optB88-vdW//r²SCAN+rVV10 run on bare ruthenium(0001), bis(cyclopentadienyl)dimethylhafnium adsorbed on a full inhibitor layer of butanal (bound by butanal → C4H7O* + ½ H2; 3.8 per nm²), less one molecule per cell,, 1.57 nm² cell (remark: not checked against measurements; the inhibitors move aside, over an unknown barrier) finished: adsorption energy for molecular (undissociated) adsorption, negative if favourable = -1.07 eV
r²SCAN+rVV10 run on non-crystalline HfO2 with 6.7 surface OH groups per square nanometer, diethylzinc adsorbed on a full inhibitor layer of aniline (bound by aniline + OH* → C6H6N* + H2O; 4.2 per nm²), 1.19 nm² cell (remark: not checked against measurements; one patch of a glass that a learned potential made) finished: adsorption energy for molecular (undissociated) adsorption, negative if favourable = -0.62 eV
optB88-vdW//r²SCAN+rVV10 run on amorphous SiO2 with 4.1 OH per nm², MoCl5 adsorbed on a full inhibitor layer of benzoic acid (bound by PhCOOH + OH* → C7H5O2* + H2O; 3.4 per nm²), less one molecule per cell,, 1.45 nm² cell (remark: not checked against measurements; one patch of a glass that a learned potential made; the slab has a lower form) finished: adsorption energy for molecular (undissociated) adsorption, negative if favourable = -1.49 eV
rev-vdW-DF2//r²SCAN+rVV10 run on clean TiN(100), (1,3-cyclohexadiene)(p-cymene)ruthenium adsorbed on a full inhibitor layer of acetic acid (bound by AcOH → C2H3O2* + ½ H2; 5.6 per nm²), less one molecule per cell,, 1.78 nm² cell (remark: not checked against measurements) finished: adsorption energy for molecular (undissociated) adsorption, negative if favourable = -0.87 eV
optB88-vdW//r²SCAN+rVV10 run on bare tungsten(110), tetrakis(dimethylamido)hafnium adsorbed on a full inhibitor layer of tris(dimethylamino)(methyl)silane (bound by SiMe(NMe2)3 → SiC5H15N2* + C2H6N*; 1.3 per nm²), 1.48 nm² cell (remark: not checked against measurements; the inhibitors move aside, over an unknown barrier) finished: adsorption energy for molecular (undissociated) adsorption, negative if favourable = -1.08 eV
optB88-vdW//r²SCAN+rVV10 run on bare copper(100), MoCl5 adsorbed on a full inhibitor layer of (dimethylamino)trimethylsilane (bound by SiMe3(NMe2) → SiC5H14N* + ½ H2; 2.0 per nm²), less one molecule per cell,, 1.01 nm² cell (remark: not checked against measurements) finished: adsorption energy for molecular (undissociated) adsorption, negative if favourable = -3.61 eV
HSE06-D3(BJ)//r²SCAN+rVV10 run on NH2/NH-terminated amorphous Si3N4 (4.3 NH2/nm², 4.3 NH/nm²), bis(N,N'-diisopropylacetamidinato)manganese adsorbed, 2.33 nm² cell (remark: not checked against measurements; one patch of a glass that a learned potential made; the adsorbed molecule has a nearly broken bond; the slab has a lower form) finished: adsorption energy for molecular (undissociated) adsorption, negative if favourable = -1.52 eV
r²SCAN+rVV10 run on non-crystalline Al2O3 with 7.2 surface OH groups per square nanometer, MoCl5 adsorbed on a full inhibitor layer of trimethoxy(phenyl)silane (bound by SiPh(OMe)3 + H* → SiC8H11O2* + CH4O; 1.8 per nm²), less one molecule per cell,, 1.11 nm² cell (remark: not checked against measurements; one patch of a glass that a learned potential made; the slab has a lower form) finished: adsorption energy for molecular (undissociated) adsorption, negative if favourable = -1.67 eV